When Fe substituting for Nb in rock-salt NbC (Fm-3m) (1 in 27) is calculated with EV93, the density of electronic states g(E) within roughly 0.4 eV on either side of the Fermi level is 0.414 states/eV per atom, the net spin magnetic moment per cell is 0.029 Bohr magnetons and the largest on-site spin moment is 0.002 Bohr magnetons. When a neutral K vacancy defect (site 2 of 2) in K₂SnHfSe₄ (P2/m, #10) (32-atom cell, from the pure elements) is calculated with MACE-MPA-0 (machine-learned potential), the defect formation enthalpy ΔH_f is 1.4 eV. We ran PBEsol on YPd₄Zn₈ (C2/m, #12) and found that its density of electronic states g(E) within roughly 0.4 eV on either side of the Fermi level is 0.436 states/eV per atom. We ran r2SCAN on 2H-SrNiO₃ and found that its formation energy is -1.9 eV atom⁻¹. When Ru-site Au in Hf₂MoRu (P4/mmm, #123) (1 in 8) is calculated with SG4, the density of electronic states g(E) within roughly 0.4 eV on either side of the Fermi level is 0.828 states/eV per atom. We ran HISS on a (100)-oriented surface of MoPt₄ (I4/m, #87) (15.5 Å film) and found that its density of electronic states g(E) within roughly 0.2 eV on either side of the Fermi level is 0.502 states/eV per atom. When a (110)-oriented surface of ScInMnSe₃ (Cmcm, #63) (11.1 Å film) is calculated with PBEsol (remark: not the ground state), the average distance from each atom to its closest neighbor is 2.553 angstrom, the vertical distance between the film's topmost and bottommost nuclei is 10.37 angstrom and the shortest interatomic contact is 2.358 angstrom. We ran HSE06 on Te-site Se in BaLaTe₂ (R3̄m, #166) (1 in 14) and found that its substitutional energy is -0.5 eV. When a neutral Fe-on-Rh antisite in CrFe4Rh (F-43m) (24-atom cell) is calculated with HLE17, the density of electronic states g(E) within roughly 0.4 eV on either side of the Fermi level is 0.946 states/eV per atom, the degree of spin polarisation around E_F is -16.51 %, the net spin magnetic moment per cell is 62.94 Bohr magnetons and the largest on-site spin moment is 3.643 Bohr magnetons. When Ti-site Zr in Ti₂NbVO₈ (Immm, #71) (1 in 8) is calculated with r2SCAN+D3(BJ), the net spin magnetic moment per cell is 8 Bohr magnetons and the largest on-site spin moment is 1.549 Bohr magnetons. We ran r2SCAN on a neutral Hf-on-Ir antisite defect in Hf₃Ir₂Au₃ (P6̄2m, #189) (24-atom cell, from the pure elements) (remark: doubtful) and found that its defect formation enthalpy ΔH_f is 3.6 eV. When Cd2HgZn5S8 (Cm) is calculated with PET-OMat-S (machine-learned potential), the Hill shear modulus is 25.19 GPa, the Young's modulus (Voigt–Reuss–Hill average) is 66.45 GPa and the isotropic Poisson ratio (VRH) is 0.319. We ran HSE06 on a neutral S-on-Zn antisite defect (site 2 of 6) in Zn₂STe (Cm, #8) (36-atom cell) and found that its mean outward displacement of first-shell atoms from the defect site is 0.201 angstrom and its maximum change in position of a host atom is 0.424 angstrom. We ran HSE06 on a (110)-oriented surface of LiYS₂ (I4₁/amd, #141) (9.5 Å film) and found that its electron affinity (EA) is 2.7 eV. We ran rev-vdW-DF2 on Sn-site As (next to 2 Ge and 2 Si) in SnGe₄Si (P1, #1) (1 in 4) and found that its density of electronic states g(E) within roughly 0.4 eV on either side of the Fermi level is 0.159 states/eV per atom. When Zr₂Ni₃CuGa₂ (P3m1, #156) is calculated with SevenNet-0 (machine-learned potential) (remark: without LO-TO splitting), the ω_max(Γ) is 225 cm⁻¹.